[MACE-MPA-0 (machine-learned potential)] zinc-blende ZnSe [F-43m, no. 216], uniaxially strained by -2% along [111]: strain energy Es = 2.766 meV/atom, uniaxial stress (tension positive) = -1.854 GPa
[PET-OMat-S (machine-learned potential)] K4BeSb2 [R-3m, no. 166]: VRH shear modulus G = 4.45 GPa, E_Hill = 11.98 GPa, elastic constant C11 = 23.19 GPa, elastic constant C12 = 8.60 GPa, elastic constant C13 = 5.47 GPa, elastic constant C33 = 32.19 GPa